Simulation summary

We ran HSE06 hybrid DFT on vanadium replacing silicon complexed with a silicon antisite on the carbon site in 4H-silicon carbide (4H polytype, charge +2, spin 1/2, on the hexagonal site of C and the hexagonal site of Si, about Cs symmetry, nucleus: Si with 4 C at 1.82 to 1.95 Å and 1 V at 2.42 Å, 2.42 Å from the atom with the most spin, mean of 2 alike) (remark: the isotropic part lacks core polarization) and found that its isotropic ²⁹Si hyperfine coupling a is 3.73 MHz and its axial ²⁹Si hyperfine coupling b (A∥ = a + 2b) is -1.20 MHz.
We ran r2SCAN meta-GGA on an In atom (bonded to 5 O; 3.28 Å from the defect) at interstitial H (charge +1; as a hydroxyl; nearest metals Zn at 2.4 Å, Zn at 2.5 Å, Zn at 2.6 Å, In at 2.7 Å and Zn at 3.0 Å) in amorphous In-Zn mixed oxide with a molar In-to-Zn ratio of 1:2 (remark: not checked against measurements; a learned potential made the glass; without the cell's charged background, about 0.2 eV higher per unit of positive charge; with the core hole its sign may differ) and found that its initial-state In 1s binding-energy shift (relative to its element's mean in the defect-free film) is -0.15 eV and its initial-state In 1s binding-energy shift (relative to the same atom without the defect) is -0.17 eV.
We ran HSE06 on r²SCAN geometries on an O atom (bonded to 2 Ga and 2 Zn; 3.64 Å from the defect) at interstitial H (charge -1; as a hydroxyl; nearest metals Ga at 2.5 Å, Zn at 2.5 Å, Ga at 2.5 Å, Ga at 2.7 Å and Ga at 2.8 Å) in amorphous Ga-Zn mixed oxide with a molar Ga-to-Zn ratio of 2:1 (remark: such values missed their lab check; a learned potential made the glass; metals trap two of the electrons) and found that its quadrupole coupling C_Q of ¹⁷O is 2.67 MHz.
We ran r²SCAN+rVV10 on the reaction Ge-O-H* + InMe3 → Ge-O-InMe2* + CH4 (next cycle's ligand exchange; following O-H* + GeCl4 → O-GeCl3* + HCl and then O-GeCl3* + H2O → O-GeCl2(OH)* + HCl and then O-GeCl2(OH)* + H2O → O-GeCl(OH)2* + HCl and then O-GeCl(OH)2* + H2O → O-Ge(OH)3* + HCl; the grafted Ge is bonded to one O of the surface) on OH-terminated α-cristobalite SiO₂(101) with 4.9 OH nm⁻² as single silanols (simulation box cross-sectional area: 1.63 nm2) and found that its length of the new In-O bond in the product is 2.12 Å.
When the reaction Ca* + 2 F* + H2(g) → Ca vacancy + CaHF(g) + HF(g) at a top Ca atom (originally bonded to 7 F) on (111) CaF₂ (periodic surface cell, 1.52 nm² in area) is calculated with r²SCAN+rVV10 (remark: this method missed its lab check on which materials etch), the overall reaction energy per atom removed is 8.83 eV.
We ran ωB97M-V//ωB97X-D3(BJ) on the gas-phase dissociative electron attachment e⁻ + Ti(CH2tBu)Cl3 → TiCl3⁻ + CH2tBu (remark: not checked against measurements) and found that its thermochemical threshold energy at 0 K is -0.15 eV.
We ran r2SCAN meta-GGA on a Re_{Ti} center in rutile titanium dioxide (total magnetic moment 1 μB for q = +2 and 2 μB for q = +1, metastable configuration at q = +1) (remark: depends on the cell's size; from an extrapolated curve; such values missed their lab check) and found that its relaxation energy (charge +1, from the geometry of charge +2) is 0.64 eV and its Huang Rhys factor (charge +1, from the geometry of charge +2) is 12.
We ran r2SCAN meta-GGA on cleavage through a sheet of Mn on Mo sites in the (100) plane of Mo (Im-3m) (2.52 Mn per nm² or 1 per 4 primitive cells of the plane, neutral cell, cut between atomic planes 1.58 Å apart) (remark: not checked against measurements; r2SCAN probably overstates the clean faces' magnetism) and found that its relaxed work of separation (both faces together) is 6.28 J/m².
When Ru migration by the vacancy mechanism in NiSi2 (Fm-3m) (on Ni's site, paired with a vacancy of Ni, rich limits set by the pure elements or spontaneous vacancies, ignoring other compounds) is calculated with r2SCAN meta-GGA (remark: this method missed its lab check; an upper bound; diffusion in real samples may be far faster), the activation energy of diffusion with equilibrium vacancies (Ni-rich) is 6.00 eV and the activation energy of diffusion with equilibrium vacancies (Si-rich) is 5.67 eV.
When Mo substituting for Ru at the Σ3 (111)[1-10] symmetric tilt grain boundary in CsCl-type RuAl (one solute atom per 0.62 nm²) is calculated with GGA-PBEsol (remark: not checked against measurements), the segregation energy from a substitutional site in bulk RuAl (negative if bound) (most stable site) is -0.77 eV.
When crystalline Si₃Ge (P-4m2) with 7.5×10²⁰ cm⁻³ of S impurities at 6.25% Ge-site occupancy (atomically ordered alloy, neutral dopants on a regular lattice, r2SCAN cell of the dopant-free crystal, SOC off) is calculated with HSE06 on r²SCAN geometries (remark: not checked against measurements), the computed band gap of the undoped host is 0.908 eV.
When a C atom (bonded to H, 2 C and Ru, and to Hf of the surface; one of 2 alike) of intact adsorbed RuCp2 on clean monoclinic HfO₂(001) slab (adsorbate coverage of 0.95 per nm²) is calculated with PBEsol ΔSCF on r²SCAN+rVV10 geometries (remark: its lab check passed, but had no case like this; the surface is metastable, as it has a lower form; a bond of the surface opens), the core-level C 1s binding energy (from the vacuum level of the adsorbate-free surface, calibrated to one measured line) is 290.80 eV.